Simulation summary

Task: estimate the DFT-PBEsol result for TaZrB4 [P6/mmm] (remark: without LO-TO splitting).
Answer: highest-frequency Γ mode without LO–TO splitting 798 cm-1

Task: estimate the DFT-PBEsol result for rock-salt MgSe [Fm-3m] (-2% biaxial strain in the (001) plane).
Answer: strain energy per atom 8.812 meV/atom and half-trace of the in-plane stress tensor (compression negative) -3.271 GPa

Q: What does r2SCAN+D3(BJ) give for ScAs3Se4Te2 [Cm]?
A: The cell volume per atom is 26.1 Å3/atom.

Task: estimate the DFT-r2SCAN result for YScCu2Si2 [Imm2].
Answer: density of electronic states g(E) within roughly 0.4 eV on either side of the Fermi level 0.401 states/eV per atom and maximum zone-centre phonon frequency ω_max of the modelled cell 373.2 cm-1

Task: estimate the DFT-HSE06 result for Au3Li [P4/mmm] (lattice fixed to that of Au3Zn) (remark: without LO-TO splitting).
Answer: highest-frequency Γ mode without LO–TO splitting 362 cm-1

Q: What does DFT-HSE06 give for Sc2O2S [P-3m1] (-1.5% uniaxial strain along [0001])?
A: The computed bandgap is 3.37 eV.

Task: estimate the DFT-r2SCAN result for Na2CdGeTe2Se2 [C2].
Answer: hole conductivity effective mass (directional harmonic mean) 1.467 m0

Task: estimate the DFT-HSE06 result for LiAgSc2S4 [I-4].
Answer: computed lowest direct bandgap 3.549 eV

Task: estimate the DFT-PBEsol result for BaAl2Ge2O8 [P-3] (remark: doubtful: two programs disagree under PBEsol).
Answer: average κL at 300 K 2.433 W/(m·K), basal-plane (⊥ c) lattice thermal conductivity at T = 300 K 2.733 W/(m·K), phonon thermal conductivity along the c-axis at 300 K 1.832 W/(m·K) and directionally averaged lattice thermal conductivity at 300 K without isotope scattering 2.439 W/(m·K)

Q: What does DFT-r2SCAN give for ordered Sr0.75Ba0.25S [Cmmm] (remark: doubtful)?
A: The electron band mass is 0.43 m0.

Task: estimate the HSE06+D3(BJ) result for 3R-MoSSe [R3m].
Answer: cell volume per atom 17.6 Å3/atom

Task: estimate the DFT-HSE06 result for Zn2SnTe2Se2 [P2].
Answer: cell volume per atom 29.2 Å3/atom